DFT results

According to PBE, a substitutional Al impurity at the Si site (AlSi) in beta-Si3N4 [P6_3/m, no. 176] (1-in-12 replacement) has an energy of substitution of 1.3 eV.